Simulation summary

compound & symmetry & case & method & remark & result \\
\hline
SrCu2O4 & I4_1/a, tetragonal & interstitial He & r²SCAN & - & binding energy of one added He atom -1.46 eV; volume that one added He atom takes up 6.2 Å³; change of the cell's net moment with one He atom added 0.00 μB \\
pyrochlore Lu2V2O7 & Fd-3m & interstitial He & r²SCAN & - & binding energy of one added He atom -1.39 eV; volume that one added He atom takes up 5.0 Å³; change of the cell's net moment with one He atom added 0.00 μB \\
Co2Al5 & P6_3/mmc, hexagonal & interstitial He & r²SCAN & - & binding energy of one added He atom -2.64 eV; volume that one added He atom takes up 6.9 Å³; change of the cell's net moment with one He atom added 0.00 μB \\
NiRhAs & P4/nmm, tetragonal & interstitial He & r²SCAN & - & binding energy of one added He atom -3.48 eV; volume that one added He atom takes up 9.1 Å³; change of the cell's net moment with one He atom added 0.00 μB \\
TiCrAs & P-62m & interstitial He & r²SCAN & - & binding energy of one added He atom -3.06 eV; volume that one added He atom takes up 17.0 Å³; change of the cell's net moment with one He atom added 1.57 μB \\
SrNb8O14 & Pbam & interstitial He & r²SCAN & - & binding energy of one added He atom -1.19 eV; volume that one added He atom takes up 3.0 Å³; change of the cell's net moment with one He atom added 0.00 μB \\
HfZr2N & Cmc2_1, orthorhombic & interstitial He & r²SCAN & - & binding energy of one added He atom -2.40 eV; volume that one added He atom takes up 5.5 Å³; change of the cell's net moment with one He atom added 0.00 μB \\
ordered W0.5Mo0.5 & Fd-3m, cubic & interstitial He & r²SCAN & - & binding energy of one added He atom -5.76 eV; volume that one added He atom takes up 6.3 Å³; change of the cell's net moment with one He atom added 0.00 μB \\
ordered Hg0.25Cd0.75Te & I-42m, tetragonal & interstitial He & r²SCAN+rVV10 & - & binding energy of one added He atom -0.28 eV; volume that one added He atom takes up 3.2 Å³; change of the cell's net moment with one He atom added 0.00 μB \\
Sr2Nb8O11 & I4/mmm & interstitial He & PBEsol & - & binding energy of one added He atom -1.19 eV; volume that one added He atom takes up 4.3 Å³; change of the cell's net moment with one He atom added 0.00 μB \\
orthorhombic CaNbO3 & - & interstitial He & r²SCAN & - & binding energy of one added He atom -1.48 eV; volume that one added He atom takes up 4.7 Å³; change of the cell's net moment with one He atom added 0.14 μB \\
Sc2Tc3Si4 & P21/c & interstitial He & r²SCAN & in a cell of 18 atoms & binding energy of one added He atom -2.43 eV; volume that one added He atom takes up 5.9 Å³ \\
rutile TiO2 & - & interstitial He & r²SCAN & - & binding energy of one added He atom -1.86 eV; volume that one added He atom takes up 4.4 Å³; change of the cell's net moment with one He atom added 0.00 μB \\
Th2C2S & C2/c, monoclinic & interstitial He & r²SCAN & - & binding energy of one added He atom -1.47 eV; volume that one added He atom takes up 6.4 Å³; change of the cell's net moment with one He atom added 0.00 μB \\
Ti5NbC4 & C2/m, monoclinic & interstitial He & r²SCAN & - & binding energy of one added He atom -2.33 eV; volume that one added He atom takes up 3.2 Å³; change of the cell's net moment with one He atom added -3.48 μB \\
Hf2S3 & C2/m, monoclinic & interstitial He & r²SCAN & in a cell of 20 atoms & binding energy of one added He atom -0.55 eV; volume that one added He atom takes up 4.4 Å³ \\
ScNi3As2 & C2/m & interstitial He & r²SCAN & - & binding energy of one added He atom -2.22 eV; volume that one added He atom takes up 9.6 Å³; change of the cell's net moment with one He atom added 0.00 μB \\
Ba4AlSi3 & Pmm2, orthorhombic & interstitial He & r²SCAN & - & binding energy of one added He atom -0.39 eV; volume that one added He atom takes up 7.1 Å³; change of the cell's net moment with one He atom added -2.02 μB \\
Ti4N3 & R-3m & interstitial He & r²SCAN & - & binding energy of one added He atom -2.52 eV; volume that one added He atom takes up 3.5 Å³; change of the cell's net moment with one He atom added 0.00 μB \\
Sc4Bi3Te & Cmmm, orthorhombic & interstitial He & r²SCAN+rVV10 & - & binding energy of one added He atom -1.84 eV; volume that one added He atom takes up 10.4 Å³; change of the cell's net moment with one He atom added 0.00 μB \\
Ir3Si2 & P-3m1, trigonal & interstitial He & r²SCAN & - & binding energy of one added He atom -2.00 eV; volume that one added He atom takes up 2.7 Å³; change of the cell's net moment with one He atom added 0.00 μB \\
β-Ta3Ge & - & interstitial He & r²SCAN & - & binding energy of one added He atom -3.75 eV; volume that one added He atom takes up 5.6 Å³; change of the cell's net moment with one He atom added 0.00 μB \\
ordered RhSn0.5Ge0.5 & P2_1, monoclinic & interstitial He & r²SCAN & - & binding energy of one added He atom -2.90 eV; volume that one added He atom takes up 23.9 Å³; change of the cell's net moment with one He atom added 0.00 μB \\
TiVC & I-42d, tetragonal & interstitial He & r²SCAN & - & binding energy of one added He atom -2.80 eV; volume that one added He atom takes up 4.0 Å³; change of the cell's net moment with one He atom added 0.55 μB \\